First-principles data

## β-Si3N4(0001) with 6.0 F and 6.0 NH per nm², etch step (*N)2SiF2 + HCl(g) → (*N)SiClF2 + *NH (HCl breaking the Si-N back bond; once the site has reacted with 1 HF; the site also has a dative bond to *NH2), 1.50 nm² cell
transition-state theory on HSE06-D3(BJ)//r²SCAN+rVV10 with a ωB97M-V cluster correction results
remark: r2SCAN+rVV10 missed its lab check on barriers
log10 reaction rate (s⁻¹ per free site, from gas, 1 Torr, 25 °C): -33.1
log10 reaction rate (s⁻¹ per free site, from gas, 1 Torr, 250 °C): -18.1
log10 reaction rate (s⁻¹ per free site, from gas, 1 Torr, 600 °C): -10.1
log10 of the rate constant in s⁻¹ for reaction from the adsorbed state at 25 °C: -28.6
log10 of the rate constant in s⁻¹ for reaction from the adsorbed state at 250 °C: -11.6
log10 of the rate constant in s⁻¹ for reaction from the adsorbed state at 600 °C: -2.6

## ordered Hf0.5Zr0.5O2 [P-1], Co(Hf), chemically ordered alloy
r²SCAN with HSE06 band edges results
remark: a charge may not be stable; the carriers may be the host's own; a further charge may be stable; this method missed its lab check
lowest stable charge state q: -3 e

## zinc-blende InP [F-43m], N on P's site next to O on P's site, charge +1, Cs symmetry, local vibrational mode: the 2nd highest of 6
PBEsol at r²SCAN's lattice results
remark: the structure may be metastable in r2SCAN
harmonic vibrational frequency (64-site supercell, single k-point): 420 cm-1

## amorphous Ga-Zn oxide (Ga:Zn = 2:1), O atom (bonded to 2 Ga and 2 Zn; 3.28 Å from the defect) at interstitial H (charge -1; as H on metal; nearest metals Zn at 1.6 Å, Ga at 1.9 Å, Ga at 2.9 Å, Ga at 2.9 Å and Ga at 3.0 Å)
HSE06 on r²SCAN geometries results
remark: such values missed their lab check; a learned potential made the glass; usually not the lowest form at this charge
C_Q (e²qQ/h) of ¹⁷O: 1.96 MHz

## gas-phase ligand-exchange reaction ScH2Cl + BH3 → ScH3 + BH2Cl
PBE0-D3(BJ)//ωB97X-D3(BJ) results
remark: not checked against measurements
heat of reaction ΔH at 298 K: 130.0 kJ mol⁻¹

## monoclinic P21/c Hf0.75Zr0.25O2 with 12.5% cation-site Y doping and 3.12% of O sites vacant for charge compensation, zero external stress, random alloy modelled by one Hf21Zr7Y4O62 SQS
hybrid DFT (HSE06) results
remark: not checked against measurements
shortest lattice parameter of the pseudocubic cell: 5.177 Å
intermediate pseudo-cubic cell parameter: 5.202 Å
largest pseudocubic lattice parameter: 5.330 Å

## O_i in a-In-Ga-Zn-O (In:Ga:Zn = 3:2:1), at a site where it rests at charge 0 as a peroxide ion, with O bonded to Ga at 1.89 Å, Ga at 2.06 Å, and O bonded to Ga at 2.08 Å, In at 2.15 Å, In at 2.34 Å, Fermi level at the conduction band minimum, against ½O2
DFT (r2SCAN) results
remark: a learned potential made the glass; not checked against measurements, and a related check on crystals missed; a single hole may be bound too weakly; one site in one model
energy of formation for charge state -1: 0.15 eV

## monoclinic ZrO2 [P21/c], Hf on Zr's site next to Y on Zr's site, charge +1, spin 1, about C1 symmetry, nucleus: O with 3 Zr at 2.09 to 2.40 Å and 1 O at 2.26 Å, 2.68 Å from the atom with the most spin
hybrid DFT (HSE06) results
Fermi contact hyperfine coupling a_iso of ¹⁷O: -33.7 MHz
¹⁷O anisotropic HFCC A_aniso (A∥ = A_iso + 2A_aniso): -35.2 MHz
nuclear quadrupole coupling constant of ¹⁷O: -7.48 MHz
quadrupole asymmetry parameter: 0.24
local spin population from Voronoi analysis: 0.525 electrons
integrated s spin density inside the atomic PAW sphere: 0.012 electrons